Relaxed structures from a DFT study of As substituting for Si at the coincidence interface of tetragonal MoSi2(110) with N-terminated wurtzite AlN(000-1)

They can include metastable forms and reference structures, such as a clean host or a free molecule. Learned potentials proposed many of the starting structures, and made any amorphous part.

A slab (Al36AsMo27N36Si53, net moment 6.1 μB), relaxed in r2SCAN with the first 30 atoms held:
153
Lattice="9.0347 0 0 4.4959 7.8367 0 0 0 37.78" pbc="T T F"
N 1.298 1.207 13.974
N 8.833 3.816 14.021
N 7.306 6.453 14.024
N 4.281 1.218 14.091
N 7.326 1.229 14.098
N 2.79 3.796 14.084
N 5.795 3.817 14.109
N 4.314 6.432 14.093
N 10.301 6.428 14.138
Al 2.757 0.34 14.695
Al 8.858 0.356 14.735
Al 10.304 2.911 14.682
Al 5.811 0.359 14.801
Al 4.296 2.95 14.805
Al 7.338 2.995 14.759
Al 8.756 5.531 14.757
Al 5.85 5.563 14.759
Al 11.84 5.551 14.793
Si 12.154 7.495 17.202
Mo 0.936 0.997 17.265
Si 7.702 2.291 17.278
Si 9.954 3.616 17.256
Mo 7.682 4.904 17.3
Si 5.426 6.222 17.276
Si 9.951 6.218 17.268
Si 7.698 7.517 17.259
Mo 5.437 1.001 17.413
Si 3.211 2.314 17.371
Si 5.39 3.575 17.36
Mo 3.178 4.898 17.41
N 5.815 0.337 6.5
N 10.325 2.952 6.506
N 5.798 5.563 6.503
N 4.301 2.95 6.748
N 7.311 2.95 6.75
N 11.822 5.565 6.749
N 2.804 0.339 6.754
N 8.824 0.337 6.755
N 8.813 5.565 6.751
Al 4.383 1.17 7.102
Al 7.246 1.169 7.107
Al 1.295 1.292 7.095
Al 2.726 3.784 7.099
Al 8.888 3.783 7.097
Al 5.806 3.905 7.101
Al 4.364 6.392 7.105
Al 7.234 6.392 7.099
Al 10.318 6.519 7.108
N 1.294 1.206 9.038
N 4.314 1.214 9.042
N 7.317 1.212 9.047
N 2.803 3.83 9.041
N 5.807 3.82 9.04
N 8.812 3.826 9.038
N 4.29 6.432 9.046
N 7.308 6.433 9.039
N 10.322 6.437 9.048
Al 2.809 0.339 9.621
Al 8.82 0.335 9.634
Al 4.304 2.952 9.643
Al 7.31 2.951 9.641
Al 10.327 2.956 9.615
Al 5.799 5.561 9.637
Al 8.817 5.567 9.637
Al 5.815 0.338 9.658
Al 11.822 5.565 9.658
N 2.812 0.34 11.526
N 8.813 0.332 11.546
N 10.33 2.957 11.522
N 8.819 5.568 11.546
N 5.814 0.336 11.581
N 4.303 2.951 11.559
N 7.306 2.951 11.557
N 5.797 5.557 11.553
N 11.819 5.565 11.581
Al 1.296 1.209 12.087
Al 8.822 3.825 12.13
Al 7.309 6.438 12.132
Al 4.303 1.213 12.171
Al 7.32 1.215 12.182
Al 2.796 3.818 12.166
Al 5.803 3.821 12.177
Al 4.298 6.434 12.18
Al 10.311 6.432 12.21
Si 4.323 0.341 19.538
Si 8.851 0.349 19.479
Si 2.035 1.633 19.533
Si 6.562 1.638 19.538
Mo 8.826 2.95 19.543
Si 6.575 4.264 19.536
Si 11.087 4.262 19.536
Si 4.292 5.558 19.536
Si 8.803 5.554 19.501
Mo 6.556 6.869 19.543
Mo 4.305 2.948 19.614
Mo 11.078 6.871 19.569
Mo 0.923 0.988 21.812
Mo 5.443 0.992 21.83
Si 3.186 2.301 21.812
Si 7.711 2.302 21.796
Si 5.43 3.6 21.817
Si 9.939 3.599 21.799
Mo 3.175 4.91 21.826
Mo 7.694 4.913 21.817
Si 5.442 6.226 21.796
Si 9.96 6.224 21.798
Si 7.673 7.513 21.8
Si 12.189 7.515 21.795
Si 4.327 0.342 24.073
Si 8.84 0.341 24.067
Si 2.039 1.636 24.057
Si 6.554 1.633 24.073
Mo 8.825 2.946 24.072
Mo 4.305 2.956 24.083
Si 6.58 4.266 24.066
Si 11.093 4.267 24.061
Si 4.293 5.563 24.062
Si 8.809 5.558 24.075
Mo 6.558 6.872 24.081
Mo 11.076 6.867 24.083
Mo 0.91 0.996 26.343
Mo 5.444 0.984 26.337
Si 3.188 2.299 26.326
Si 7.688 2.299 26.313
Si 5.432 3.602 26.325
Si 9.948 3.6 26.299
Mo 3.18 4.93 26.343
Mo 7.7 4.903 26.343
Si 5.434 6.22 26.328
Si 9.965 6.231 26.374
Si 7.683 7.518 26.354
Si 12.178 7.524 26.366
Mo 4.267 2.923 28.512
Mo 8.844 2.962 28.532
Si 11.069 4.261 28.511
Mo 6.57 6.813 28.538
Si 8.817 0.434 28.57
Si 2.106 1.565 28.566
Si 6.486 1.716 28.62
Si 6.58 4.212 28.635
Si 4.349 5.441 28.615
Si 8.795 5.625 28.61
Si 4.325 0.322 28.701
Mo 11.086 6.907 28.668
Si 9.598 4.556 30.626
Mo 4.442 6.942 30.591
Mo 9.848 2.034 30.662
Mo 3.099 4.543 30.683
Si 7.352 1.03 30.756
Si 3.435 2.08 30.806
Si 6.839 7.799 30.839
As 6.555 5.41 30.975
Si 10.991 6.706 31.284

A slab (Al36Mo27N36Si54, net moment 5.3 μB), relaxed in r2SCAN with the first 30 atoms held:
153
Lattice="9.0347 0 0 4.4959 7.8367 0 0 0 37.78" pbc="T T F"
N 1.298 1.207 13.974
N 8.833 3.816 14.021
N 7.306 6.453 14.024
N 4.281 1.218 14.091
N 7.326 1.229 14.098
N 2.79 3.796 14.084
N 5.795 3.817 14.109
N 4.314 6.432 14.093
N 10.301 6.428 14.138
Al 2.757 0.34 14.695
Al 8.858 0.356 14.735
Al 10.304 2.911 14.682
Al 5.811 0.359 14.801
Al 4.296 2.95 14.805
Al 7.338 2.995 14.759
Al 8.756 5.531 14.757
Al 5.85 5.563 14.759
Al 11.84 5.551 14.793
Si 12.154 7.495 17.202
Mo 0.936 0.997 17.265
Si 7.702 2.291 17.278
Si 9.954 3.616 17.256
Mo 7.682 4.904 17.3
Si 5.426 6.222 17.276
Si 9.951 6.218 17.268
Si 7.698 7.517 17.259
Mo 5.437 1.001 17.413
Si 3.211 2.314 17.371
Si 5.39 3.575 17.36
Mo 3.178 4.898 17.41
N 5.815 0.337 6.499
N 10.325 2.952 6.505
N 5.798 5.564 6.502
N 4.302 2.95 6.749
N 11.822 5.565 6.749
N 2.804 0.339 6.754
N 8.824 0.337 6.755
N 7.311 2.95 6.75
N 8.813 5.565 6.752
Al 4.383 1.169 7.102
Al 7.246 1.169 7.107
Al 1.295 1.293 7.095
Al 2.726 3.784 7.1
Al 8.888 3.782 7.097
Al 5.806 3.906 7.101
Al 4.364 6.392 7.105
Al 7.233 6.392 7.099
Al 10.318 6.52 7.108
N 1.294 1.206 9.038
N 4.314 1.214 9.042
N 7.317 1.212 9.047
N 2.803 3.83 9.041
N 5.807 3.821 9.04
N 8.812 3.826 9.039
N 4.29 6.432 9.046
N 7.308 6.433 9.039
N 10.322 6.437 9.048
Al 2.809 0.339 9.621
Al 8.819 0.335 9.634
Al 4.304 2.952 9.643
Al 7.31 2.951 9.641
Al 10.327 2.956 9.615
Al 5.799 5.561 9.638
Al 8.817 5.567 9.637
Al 5.815 0.338 9.658
Al 11.822 5.565 9.658
N 2.812 0.34 11.526
N 8.813 0.332 11.546
N 10.33 2.957 11.522
N 8.819 5.568 11.546
N 5.814 0.336 11.581
N 4.303 2.951 11.559
N 7.306 2.951 11.557
N 5.797 5.557 11.554
N 11.819 5.565 11.581
Al 1.296 1.209 12.087
Al 8.822 3.825 12.13
Al 7.309 6.438 12.133
Al 4.303 1.213 12.171
Al 7.32 1.215 12.183
Al 2.796 3.818 12.166
Al 5.803 3.821 12.177
Al 4.298 6.434 12.18
Al 10.311 6.432 12.21
Si 4.324 0.34 19.538
Si 8.852 0.348 19.479
Si 2.035 1.632 19.532
Si 6.563 1.637 19.538
Mo 8.827 2.949 19.544
Si 6.576 4.262 19.536
Si 11.088 4.261 19.536
Si 4.293 5.557 19.536
Si 8.803 5.552 19.501
Mo 6.557 6.869 19.543
Mo 4.305 2.947 19.614
Mo 11.078 6.87 19.569
Mo 0.924 0.986 21.812
Mo 5.444 0.99 21.829
Si 3.188 2.299 21.812
Si 7.712 2.301 21.796
Si 5.431 3.598 21.817
Si 9.941 3.597 21.799
Mo 3.176 4.908 21.827
Mo 7.695 4.911 21.816
Si 5.442 6.223 21.796
Si 9.961 6.221 21.799
Si 7.673 7.51 21.8
Si 12.19 7.513 21.794
Si 4.328 0.34 24.068
Si 8.841 0.338 24.064
Si 2.041 1.634 24.058
Si 6.557 1.63 24.072
Mo 8.826 2.946 24.071
Mo 4.308 2.952 24.083
Si 6.58 4.264 24.067
Si 11.097 4.265 24.064
Si 4.295 5.56 24.068
Si 8.81 5.555 24.073
Mo 6.559 6.867 24.081
Mo 11.077 6.863 24.082
Mo 0.909 1.004 26.333
Mo 5.445 0.982 26.336
Si 3.192 2.303 26.328
Si 7.691 2.295 26.309
Si 5.434 3.598 26.327
Si 9.949 3.601 26.297
Mo 3.184 4.926 26.349
Mo 7.701 4.896 26.346
Si 5.432 6.215 26.34
Si 7.682 7.521 26.343
Si 9.97 6.229 26.362
Si 12.185 7.519 26.37
Si 2.11 1.577 28.545
Mo 4.277 2.916 28.527
Mo 8.843 2.935 28.535
Si 11.04 4.266 28.516
Mo 6.59 6.836 28.512
Si 8.856 0.382 28.576
Si 6.498 1.693 28.591
Si 8.794 5.617 28.593
Si 4.332 0.322 28.693
Si 6.574 4.212 28.67
Si 4.356 5.422 28.664
Mo 11.09 6.908 28.671
Mo 4.49 6.894 30.637
Si 7.449 0.987 30.742
Mo 9.851 1.992 30.655
Si 9.412 4.457 30.727
Mo 2.945 4.562 30.709
Si 3.387 2.083 30.757
Si 7.154 5.385 30.751
Si 6.864 7.746 30.92
Si 10.988 6.747 31.266

A slab (Al36AsMo27N36Si53), relaxed in r2SCAN with the first 30 atoms held:
153
Lattice="9.0347 0 0 4.4959 7.8367 0 0 0 37.78" pbc="T T F"
N 1.298 1.207 13.974
N 8.833 3.816 14.021
N 7.306 6.453 14.024
N 4.281 1.218 14.091
N 7.326 1.229 14.098
N 2.79 3.796 14.084
N 5.795 3.817 14.109
N 4.314 6.432 14.093
N 10.301 6.428 14.138
Al 2.757 0.34 14.695
Al 8.858 0.356 14.735
Al 10.304 2.911 14.682
Al 5.811 0.359 14.801
Al 4.296 2.95 14.805
Al 7.338 2.995 14.759
Al 8.756 5.531 14.757
Al 5.85 5.563 14.759
Al 11.84 5.551 14.793
Si 12.154 7.495 17.202
Mo 0.936 0.997 17.265
Si 7.702 2.291 17.278
Si 9.954 3.616 17.256
Mo 7.682 4.904 17.3
Si 5.426 6.222 17.276
Si 9.951 6.218 17.268
Si 7.698 7.517 17.259
Mo 5.437 1.001 17.413
Si 3.211 2.314 17.371
Si 5.39 3.575 17.36
Mo 3.178 4.898 17.41
As 11.818 7.306 5.328
N 5.943 0.241 6.488
N 8.655 0.245 6.492
N 2.789 0.32 6.535
N 10.294 2.96 6.522
N 11.797 5.732 6.489
N 5.756 5.563 6.631
N 7.29 2.922 6.67
N 4.295 2.953 6.667
N 8.8 5.561 6.814
Al 4.324 1.134 6.949
Al 1.254 1.197 6.88
Al 2.728 3.88 6.942
Al 8.803 3.756 7.097
Al 5.841 3.858 7.11
Al 7.225 6.451 7.076
Al 7.301 1.263 7.269
Al 4.337 6.393 7.26
Al 10.298 6.43 7.316
N 1.256 1.188 8.93
N 4.344 1.199 8.937
N 2.802 3.861 8.937
N 7.311 6.424 9.039
N 7.309 1.201 9.124
N 5.801 3.819 9.057
N 8.81 3.832 9.05
N 4.28 6.432 9.119
N 10.323 6.44 9.148
Al 2.798 0.352 9.527
Al 10.335 2.94 9.53
Al 4.289 2.945 9.58
Al 8.833 0.342 9.675
Al 5.796 0.353 9.718
Al 7.306 2.964 9.658
Al 11.827 5.543 9.714
Al 5.809 5.553 9.652
Al 8.796 5.556 9.675
N 2.812 0.348 11.475
N 4.294 2.946 11.522
N 10.337 2.953 11.478
N 5.805 0.34 11.612
N 8.818 0.335 11.569
N 7.305 2.953 11.569
N 5.799 5.556 11.565
N 8.815 5.566 11.569
N 11.819 5.556 11.609
Al 1.307 1.215 12.079
Al 8.83 3.817 12.124
Al 7.306 6.45 12.127
Al 4.288 1.218 12.169
Al 7.321 1.22 12.193
Al 2.792 3.803 12.165
Al 5.795 3.817 12.17
Al 4.303 6.432 12.189
Al 10.306 6.429 12.224
Si 4.324 0.341 19.537
Si 8.852 0.349 19.48
Si 2.035 1.634 19.533
Si 6.562 1.639 19.539
Mo 8.826 2.95 19.544
Si 6.575 4.263 19.536
Si 11.087 4.261 19.535
Si 4.292 5.558 19.535
Si 8.803 5.553 19.5
Mo 6.557 6.869 19.543
Mo 4.304 2.948 19.615
Mo 11.078 6.871 19.569
Mo 0.924 0.99 21.813
Mo 5.444 0.991 21.831
Si 3.187 2.3 21.818
Si 7.712 2.303 21.802
Si 5.428 3.598 21.819
Si 9.937 3.595 21.798
Mo 3.173 4.909 21.825
Mo 7.693 4.91 21.818
Si 5.444 6.226 21.796
Si 9.958 6.223 21.794
Si 7.674 7.514 21.796
Si 12.19 7.516 21.79
Si 11.082 4.256 24.05
Si 4.29 5.556 24.046
Si 4.327 0.345 24.071
Si 8.843 0.349 24.059
Si 2.042 1.639 24.076
Si 6.557 1.637 24.076
Mo 8.827 2.942 24.084
Mo 4.305 2.956 24.088
Si 6.581 4.261 24.072
Si 8.803 5.553 24.069
Mo 6.558 6.879 24.075
Mo 11.073 6.862 24.078
Mo 5.449 0.989 26.326
Mo 3.163 4.902 26.313
Mo 7.69 4.91 26.333
Si 5.481 6.24 26.266
Si 9.932 6.222 26.326
Si 12.186 7.521 26.318
Mo 0.938 0.989 26.365
Si 3.205 2.294 26.358
Si 7.71 2.303 26.359
Si 5.443 3.593 26.361
Si 9.934 3.595 26.362
Si 7.691 7.515 26.387
Si 4.353 5.613 28.293
Si 8.742 0.4 28.594
Si 2.045 1.553 28.616
Si 6.509 1.659 28.593
Mo 4.301 2.951 28.58
Mo 8.842 2.999 28.612
Si 11.046 4.384 28.552
Mo 6.549 6.852 28.635
Mo 11.061 6.878 28.558
Si 4.367 0.323 28.685
Si 6.583 4.232 28.671
Si 8.76 5.554 28.665
Mo 2.485 3.112 30.556
Mo 4.126 5.335 30.558
Mo 0.621 0.914 30.746
Si 3.126 0.525 30.821
Si 10.642 5.569 30.925
Si 11.951 7.574 30.878
Si 9.132 3.588 31.031
Si 6.243 6.514 31.233

A slab (Al36Mo27N36Si54, net moment 6.1 μB), relaxed in r2SCAN with the first 30 atoms held:
153
Lattice="9.0347 0 0 4.4959 7.8367 0 0 0 37.78" pbc="T T F"
N 1.298 1.207 13.974
N 8.833 3.816 14.021
N 7.306 6.453 14.024
N 4.281 1.218 14.091
N 7.326 1.229 14.098
N 2.79 3.796 14.084
N 5.795 3.817 14.109
N 4.314 6.432 14.093
N 10.301 6.428 14.138
Al 2.757 0.34 14.695
Al 8.858 0.356 14.735
Al 10.304 2.911 14.682
Al 5.811 0.359 14.801
Al 4.296 2.95 14.805
Al 7.338 2.995 14.759
Al 8.756 5.531 14.757
Al 5.85 5.563 14.759
Al 11.84 5.551 14.793
Si 12.154 7.495 17.202
Mo 0.936 0.997 17.265
Si 7.702 2.291 17.278
Si 9.954 3.616 17.256
Mo 7.682 4.904 17.3
Si 5.426 6.222 17.276
Si 9.951 6.218 17.268
Si 7.698 7.517 17.259
Mo 5.437 1.001 17.413
Si 3.211 2.314 17.371
Si 5.39 3.575 17.36
Mo 3.178 4.898 17.41
N 5.815 0.337 6.499
N 10.325 2.952 6.505
N 5.798 5.563 6.502
N 4.301 2.95 6.748
N 11.822 5.565 6.749
N 2.804 0.339 6.754
N 8.823 0.337 6.755
N 7.311 2.95 6.75
N 8.813 5.565 6.752
Al 4.383 1.169 7.102
Al 7.246 1.169 7.107
Al 1.295 1.293 7.095
Al 2.726 3.784 7.099
Al 8.888 3.782 7.097
Al 5.806 3.906 7.101
Al 4.364 6.392 7.106
Al 7.233 6.392 7.099
Al 10.318 6.519 7.108
N 1.294 1.206 9.038
N 4.314 1.214 9.042
N 7.317 1.212 9.046
N 2.803 3.83 9.041
N 5.806 3.82 9.04
N 8.812 3.826 9.039
N 4.29 6.432 9.046
N 7.308 6.433 9.039
N 10.322 6.437 9.047
Al 2.809 0.339 9.621
Al 8.819 0.335 9.634
Al 4.303 2.952 9.643
Al 7.31 2.951 9.641
Al 10.327 2.956 9.615
Al 5.799 5.561 9.637
Al 8.817 5.567 9.637
Al 5.815 0.338 9.658
Al 11.822 5.565 9.658
N 2.812 0.34 11.526
N 8.813 0.332 11.546
N 10.33 2.957 11.522
N 8.819 5.568 11.546
N 5.814 0.336 11.581
N 4.303 2.951 11.559
N 7.306 2.951 11.557
N 5.797 5.557 11.554
N 11.819 5.565 11.582
Al 1.296 1.209 12.087
Al 8.822 3.824 12.129
Al 7.309 6.438 12.132
Al 4.303 1.213 12.172
Al 7.32 1.215 12.182
Al 2.796 3.818 12.166
Al 5.803 3.821 12.177
Al 4.298 6.434 12.18
Al 10.311 6.432 12.21
Si 4.325 0.341 19.537
Si 8.852 0.349 19.478
Si 2.035 1.633 19.531
Si 6.562 1.638 19.538
Mo 8.825 2.95 19.547
Si 6.575 4.262 19.535
Si 11.086 4.261 19.535
Si 4.291 5.557 19.534
Si 8.802 5.552 19.499
Mo 6.557 6.869 19.545
Mo 4.304 2.947 19.616
Mo 11.078 6.87 19.57
Mo 0.924 0.989 21.815
Mo 5.445 0.991 21.833
Si 3.188 2.299 21.817
Si 7.712 2.302 21.803
Si 5.428 3.597 21.819
Si 9.935 3.594 21.798
Mo 3.171 4.908 21.826
Mo 7.691 4.911 21.821
Si 5.442 6.225 21.792
Si 9.957 6.222 21.794
Si 7.676 7.514 21.793
Si 12.189 7.516 21.787
Si 11.078 4.251 24.048
Si 4.288 5.553 24.042
Si 4.329 0.346 24.067
Si 8.843 0.351 24.054
Si 2.041 1.641 24.074
Si 6.56 1.639 24.081
Mo 8.824 2.942 24.09
Mo 4.306 2.953 24.091
Si 6.579 4.257 24.073
Si 8.801 5.548 24.074
Mo 6.561 6.877 24.077
Mo 11.073 6.862 24.077
Si 5.484 6.236 26.248
Mo 5.454 0.99 26.336
Mo 3.152 4.891 26.302
Si 9.946 6.221 26.307
Si 12.194 7.524 26.309
Mo 0.929 1.005 26.366
Si 3.199 2.289 26.356
Si 7.71 2.312 26.389
Si 5.436 3.589 26.372
Si 9.924 3.586 26.385
Mo 7.695 4.894 26.359
Si 7.695 7.521 26.366
Si 4.344 5.625 28.245
Mo 11.096 6.88 28.535
Si 8.765 0.38 28.588
Si 2.038 1.549 28.62
Si 6.514 1.651 28.618
Mo 4.287 2.929 28.581
Si 11.055 4.373 28.565
Si 8.805 5.6 28.584
Mo 6.541 6.857 28.552
Si 4.388 0.299 28.664
Mo 8.827 3.003 28.738
Si 6.499 4.222 28.758
Mo 4.17 5.25 30.504
Mo 2.442 3.088 30.561
Si 3.195 0.534 30.73
Mo 0.706 0.575 30.774
Si 8.387 4.911 30.911
Si 10.676 5.567 30.867
Si 11.965 7.481 30.9
Si 6.423 6.171 31.112
Si 9.1 2.804 31.375

A slab (Al36AsMo27N36Si53, net moment 3.1 μB), relaxed in r2SCAN with the first 30 atoms held:
153
Lattice="9.0347 0 0 4.4959 7.8367 0 0 0 37.78" pbc="T T F"
N 1.298 1.207 13.974
N 8.833 3.816 14.021
N 7.306 6.453 14.024
N 4.281 1.218 14.091
N 7.326 1.229 14.098
N 2.79 3.796 14.084
N 5.795 3.817 14.109
N 4.314 6.432 14.093
N 10.301 6.428 14.138
Al 2.757 0.34 14.695
Al 8.858 0.356 14.735
Al 10.304 2.911 14.682
Al 5.811 0.359 14.801
Al 4.296 2.95 14.805
Al 7.338 2.995 14.759
Al 8.756 5.531 14.757
Al 5.85 5.563 14.759
Al 11.84 5.551 14.793
Si 12.154 7.495 17.202
Mo 0.936 0.997 17.265
Si 7.702 2.291 17.278
Si 9.954 3.616 17.256
Mo 7.682 4.904 17.3
Si 5.426 6.222 17.276
Si 9.951 6.218 17.268
Si 7.698 7.517 17.259
Mo 5.437 1.001 17.413
Si 3.211 2.314 17.371
Si 5.39 3.575 17.36
Mo 3.178 4.898 17.41
As 2.812 3.812 5.29
N 2.806 0.356 6.525
N 4.131 3.058 6.515
N 10.497 3.061 6.523
N 11.821 5.371 6.517
N 5.793 5.562 6.541
N 5.817 0.339 6.596
N 7.317 2.952 6.571
N 8.824 0.343 6.722
N 8.817 5.566 6.699
Al 1.366 1.246 7.028
Al 4.288 1.219 6.988
Al 5.805 3.835 6.985
Al 8.828 3.779 7.039
Al 4.299 6.365 7.04
Al 7.252 6.478 7.02
Al 7.273 1.251 7.091
Al 10.367 6.444 7.054
Al 2.807 3.832 7.59
N 1.292 1.242 8.989
N 4.316 1.248 8.984
N 7.322 1.21 9.031
N 5.778 3.812 8.983
N 8.847 3.819 8.993
N 4.265 6.422 8.997
N 7.312 6.432 8.997
N 10.346 6.42 9.003
N 2.803 3.831 9.34
Al 2.816 0.348 9.557
Al 5.806 0.342 9.6
Al 8.827 0.336 9.595
Al 7.306 2.964 9.577
Al 5.799 5.555 9.579
Al 8.819 5.567 9.6
Al 4.361 2.924 9.734
Al 10.281 2.931 9.72
Al 11.824 5.625 9.76
N 2.813 0.345 11.491
N 8.819 0.328 11.52
N 7.307 2.958 11.522
N 5.794 5.557 11.524
N 8.824 5.567 11.523
N 5.81 0.333 11.55
N 4.322 2.941 11.612
N 10.311 2.945 11.583
N 11.82 5.587 11.637
Al 1.297 1.191 12.098
Al 8.806 3.831 12.14
Al 7.307 6.441 12.107
Al 4.306 1.197 12.177
Al 7.32 1.217 12.156
Al 2.797 3.817 12.172
Al 5.818 3.828 12.183
Al 4.313 6.442 12.19
Al 10.299 6.444 12.221
Si 4.324 0.34 19.538
Si 8.852 0.348 19.479
Si 2.034 1.632 19.532
Si 6.562 1.637 19.538
Mo 8.826 2.949 19.545
Si 6.576 4.263 19.535
Si 11.087 4.261 19.535
Si 4.292 5.557 19.535
Si 8.803 5.553 19.5
Mo 6.557 6.868 19.544
Mo 4.304 2.947 19.615
Mo 11.078 6.871 19.57
Mo 0.922 0.986 21.814
Mo 5.443 0.99 21.833
Si 3.186 2.299 21.811
Si 7.711 2.3 21.795
Si 5.429 3.598 21.815
Si 9.939 3.597 21.798
Mo 3.174 4.909 21.829
Mo 7.695 4.911 21.818
Si 5.442 6.224 21.795
Si 9.961 6.223 21.796
Si 7.673 7.511 21.801
Si 12.188 7.514 21.797
Si 4.328 0.34 24.075
Si 8.84 0.339 24.07
Si 2.038 1.633 24.056
Si 6.554 1.629 24.073
Mo 8.827 2.941 24.075
Mo 4.303 2.952 24.084
Si 6.579 4.264 24.06
Si 11.092 4.265 24.063
Si 4.292 5.56 24.057
Si 8.813 5.558 24.065
Mo 6.557 6.873 24.083
Mo 11.077 6.864 24.092
Mo 5.446 0.983 26.345
Si 3.189 2.297 26.328
Si 7.691 2.296 26.311
Si 5.434 3.595 26.311
Si 9.941 3.6 26.299
Mo 3.179 4.921 26.348
Mo 7.699 4.906 26.317
Si 5.433 6.217 26.319
Mo 0.909 0.993 26.362
Si 9.959 6.229 26.394
Si 7.686 7.516 26.352
Si 12.173 7.513 26.378
Mo 4.287 2.922 28.526
Mo 8.844 2.972 28.55
Si 6.596 4.234 28.529
Si 11.084 4.245 28.504
Mo 6.553 6.818 28.521
Si 8.799 0.434 28.572
Si 2.106 1.577 28.597
Si 6.489 1.703 28.636
Si 4.397 5.415 28.616
Si 8.723 5.625 28.647
Si 4.32 0.324 28.719
Mo 11.069 6.895 28.704
Si 9.699 4.702 30.62
Mo 4.508 6.912 30.564
Mo 9.839 2.145 30.686
Mo 3.158 4.569 30.658
Si 2.293 0.058 30.783
Si 7.454 1.002 30.779
Si 3.442 2.098 30.82
Si 11.062 6.721 31.361

A slab (Al36Mo27N36Si54, net moment 6.1 μB), relaxed in r2SCAN with the first 30 atoms held:
153
Lattice="9.0347 0 0 4.4959 7.8367 0 0 0 37.78" pbc="T T F"
N 1.298 1.207 13.974
N 8.833 3.816 14.021
N 7.306 6.453 14.024
N 4.281 1.218 14.091
N 7.326 1.229 14.098
N 2.79 3.796 14.084
N 5.795 3.817 14.109
N 4.314 6.432 14.093
N 10.301 6.428 14.138
Al 2.757 0.34 14.695
Al 8.858 0.356 14.735
Al 10.304 2.911 14.682
Al 5.811 0.359 14.801
Al 4.296 2.95 14.805
Al 7.338 2.995 14.759
Al 8.756 5.531 14.757
Al 5.85 5.563 14.759
Al 11.84 5.551 14.793
Si 12.154 7.495 17.202
Mo 0.936 0.997 17.265
Si 7.702 2.291 17.278
Si 9.954 3.616 17.256
Mo 7.682 4.904 17.3
Si 5.426 6.222 17.276
Si 9.951 6.218 17.268
Si 7.698 7.517 17.259
Mo 5.437 1.001 17.413
Si 3.211 2.314 17.371
Si 5.39 3.575 17.36
Mo 3.178 4.898 17.41
N 2.804 0.339 6.504
N 7.312 2.949 6.503
N 11.822 5.565 6.5
N 5.815 0.337 6.748
N 4.3 2.952 6.748
N 5.798 5.562 6.75
N 8.823 0.338 6.755
N 10.325 2.952 6.755
N 8.813 5.564 6.752
Al 1.367 1.169 7.095
Al 4.24 1.17 7.099
Al 7.317 1.293 7.106
Al 5.878 3.781 7.101
Al 8.745 3.782 7.1
Al 2.797 3.909 7.102
Al 4.221 6.392 7.107
Al 10.391 6.395 7.108
Al 7.305 6.516 7.096
N 1.291 1.211 9.038
N 4.319 1.214 9.04
N 7.315 1.209 9.046
N 2.801 3.827 9.043
N 5.804 3.824 9.04
N 8.817 3.826 9.04
N 4.293 6.433 9.047
N 7.305 6.429 9.037
N 10.32 6.44 9.047
Al 2.809 0.339 9.615
Al 8.819 0.336 9.634
Al 4.304 2.952 9.643
Al 7.31 2.951 9.638
Al 10.328 2.956 9.621
Al 5.799 5.561 9.641
Al 8.817 5.567 9.637
Al 5.815 0.338 9.659
Al 11.822 5.565 9.657
N 2.812 0.34 11.521
N 8.813 0.332 11.546
N 10.33 2.957 11.526
N 8.819 5.569 11.546
N 5.814 0.336 11.583
N 4.303 2.951 11.559
N 7.306 2.951 11.554
N 5.797 5.557 11.556
N 11.819 5.565 11.58
Al 1.296 1.209 12.087
Al 8.822 3.825 12.13
Al 7.309 6.439 12.132
Al 4.303 1.213 12.171
Al 7.32 1.215 12.182
Al 2.796 3.818 12.167
Al 5.803 3.821 12.177
Al 4.298 6.434 12.18
Al 10.311 6.433 12.21
Si 4.323 0.341 19.538
Si 8.851 0.348 19.479
Si 2.034 1.633 19.533
Si 6.562 1.638 19.538
Mo 8.826 2.95 19.544
Si 6.575 4.263 19.535
Si 11.087 4.262 19.536
Si 4.292 5.558 19.536
Si 8.803 5.553 19.501
Mo 6.556 6.869 19.543
Mo 4.304 2.948 19.614
Mo 11.078 6.871 19.569
Mo 0.922 0.988 21.813
Mo 5.442 0.991 21.831
Si 3.186 2.3 21.812
Si 7.71 2.302 21.796
Si 5.43 3.599 21.816
Si 9.94 3.598 21.797
Mo 3.174 4.91 21.827
Mo 7.694 4.912 21.818
Si 5.442 6.225 21.796
Si 9.96 6.223 21.797
Si 7.673 7.513 21.801
Si 12.188 7.515 21.796
Si 4.326 0.341 24.075
Si 8.841 0.341 24.066
Si 2.041 1.636 24.057
Si 6.553 1.632 24.073
Mo 8.826 2.945 24.073
Mo 4.304 2.955 24.083
Si 6.578 4.265 24.066
Si 11.091 4.267 24.061
Si 4.292 5.562 24.061
Si 8.81 5.558 24.072
Mo 6.557 6.872 24.081
Mo 11.075 6.865 24.085
Mo 0.916 0.992 26.348
Mo 5.444 0.985 26.336
Si 3.193 2.304 26.329
Si 7.693 2.294 26.303
Si 5.432 3.603 26.325
Si 9.949 3.603 26.301
Mo 3.175 4.926 26.34
Mo 7.696 4.908 26.336
Si 5.437 6.218 26.322
Si 9.957 6.23 26.385
Si 7.682 7.518 26.359
Si 12.175 7.522 26.362
Mo 4.29 2.938 28.525
Mo 8.86 2.951 28.523
Si 11.071 4.245 28.529
Mo 6.549 6.829 28.538
Si 8.802 0.443 28.564
Si 2.12 1.573 28.573
Si 6.493 1.686 28.606
Si 6.63 4.168 28.597
Si 4.295 5.502 28.585
Si 8.755 5.644 28.648
Si 4.315 0.332 28.735
Mo 11.072 6.902 28.666
Si 9.595 4.623 30.622
Si 5.634 4.697 30.649
Mo 4.525 7.008 30.614
Mo 9.845 2.12 30.669
Mo 3.093 4.566 30.727
Si 2.33 0.023 30.843
Si 7.412 1.063 30.77
Si 3.43 2.113 30.827
Si 11.046 6.756 31.284
